{"formula": "GeSi5C5Sn", "sg": "P3, trigonal", "case": "vanadium-on-Si substitution (site 1 of 3), 1/15 substitution", "xc": "DFT-PBEsol", "net spin magnetization integrated over the cell [μB]": 1, "maximum local spin moment [μB]": 0.759}
{"formula": "Hf2Ge", "sg": "I4/mcm, tetragonal", "case": "(100) slab, 9.8 Å thick layer", "xc": "DFT-PBEsol", "density of states within about 0.2 eV of the Fermi energy [states/eV per atom]": 0.700}
{"formula": "Ir2Ni10Cu3Au", "sg": "Pmmm, orthorhombic", "xc": "DFT (r2SCAN)", "remark": "doubtful: it includes the strain energy of another functional's geometry", "formation energy per atom [eV atom⁻¹]": 0.08}
{"formula": "Mg2Ir5ZnB2", "sg": "P4/mbm, tetragonal", "case": "neutral B vacancy, 40-atom cell, chemical potentials of the pure elements", "xc": "hybrid DFT (HSE06)", "remark": "doubtful: it includes the strain energy of another functional's geometry", "defect formation enthalpy ΔHf [eV]": 3.00}
{"formula": "Ti10ZnSb5", "sg": "C2, monoclinic", "case": "neutral Sb vacancy (next to 10 Ti), 32-site supercell", "xc": "DFT (r2SCAN)", "remark": "doubtful: the average over energy may be far from the value at the Fermi level itself, and can even change the other way", "density of states within about 0.4 eV of the Fermi energy [states/eV per atom]": 0.901}
{"formula": "SnGeSi2O8", "sg": "P2/m, monoclinic", "case": "neutral Ge vacancy, 48-atom cell, chemical potentials of the pure elements", "xc": "DFT-PBEsol", "defect formation enthalpy ΔHf [eV]": 11.47}
{"formula": "Ir6CoNi", "sg": "C2/m, monoclinic", "case": "neutral Ir vacancy (next to 2 Co, 8 Ir and 2 Ni), 32-site supercell", "xc": "DFT-PBEsol", "density of states within about 0.4 eV of the Fermi energy [states/eV per atom]": 1.246, "DOS spin polarization near EF [%]": -2.43, "net spin magnetization integrated over the cell [μB]": 7.671, "maximum local spin moment [μB]": 1.482}
{"formula": "ordered Si0.5Ge0.5C", "sg": "Cm, monoclinic", "xc": "DFT-PBEsol", "V/N [Å3/atom]": 11.1}
{"formula": "Co6Ga2Al4ZnIn", "sg": "C2/m, monoclinic", "xc": "vdW-DF2", "net spin moment [μB per atom]": 0.11}
{"formula": "Mg7ReC12", "sg": "C2/m", "case": "close pair", "xc": "DFT (r2SCAN)", "defect–defect interaction energy (negative if attractive) [eV]": -0.594}
{"formula": "Sr3CaZr4O12", "sg": "Pm, monoclinic", "xc": "DFT (r2SCAN)", "mass density [g cm⁻³]": 5.212, "mean nearest-neighbour (NN) spacing [Å]": 2.175, "lattice parameter a [Å]": 5.750, "unit-cell edge length b [Å]": 8.173, "cell parameter along the c axis [Å]": 5.829, "interaxial angle β in the conventional cell [°]": 90.14}
{"formula": "Sc2BiTe", "sg": "R3m, rhombohedral", "case": "neutral C interstitial, 28-atom cell, chemical potentials of the pure elements", "xc": "DFT (r2SCAN)", "defect formation enthalpy ΔHf [eV]": 1.43}
{"formula": "SrMgSe2", "sg": "R-3m, rhombohedral", "case": "La-on-Sr substitution, 1/7 substitution", "xc": "DFT (r2SCAN)", "calculated largest eigenvalue gap in the neighborhood of the Fermi level [eV]": 2.514, "calculated gap between the highest occupied and lowest unoccupied levels [eV]": 0.000}
{"formula": "Pt8PdCu2", "sg": "C2/m, monoclinic", "xc": "PET-OMAD-S (machine-learned potential)", "K0 [GPa]": 242}
{"formula": "NaMgCuF6", "sg": "P312, trigonal", "case": "(11-20) slab, 7.7 Å thick layer", "xc": "HISS", "remark": "doubtful: the run may have ended in a false, metastable or unconverged electronic or spin state", "net spin moment [μB per atom]": 0.07}
{"formula": "CuPN2", "sg": "I-42d, tetragonal", "case": "Nb-on-Cu substitution, 1/10 substitution", "xc": "AM05", "net spin magnetization integrated over the cell [μB]": 3.926, "maximum local spin moment [μB]": 2.211}